[GGA-PBEsol] Hf₂NiGa₃ in R3̄m: bulk modulus = 147 GPa
[PET-MAD-S 1.6 (machine-learned potential)] Cs₃NaSe in Pm3̄m: bulk modulus = 7 GPa
[SevenNet-l3i5 (machine-learned potential)] YNi₆P₄ in P6̄m2: bulk modulus = 190 GPa
[GGA-PBEsol] NbRuCu₂ in P4/mmm: bulk modulus = 214 GPa